Computed values

crystal  theory  remark  mass density of the insulator [g cm⁻³]  high-frequency dielectric constant of the insulator
amorphous Ga0.9Zr0.1O1.55 on 4H-SiC  r2SCAN  a learned potential made the glass  5.057  3.526
amorphous Al0.6Ti0.4O1.7 on GaSb  r2SCAN  a learned potential made the glass; this method failed its lab check  3.096  3.406
amorphous Al2Si2O7/Ge stack  r2SCAN  a learned potential made the glass; this method failed its lab check  2.375  2.264
amorphous Mg0.9Ta0.1O0.84N0.21/GaN stack  r2SCAN  a learned potential made the glass  3.829  3.405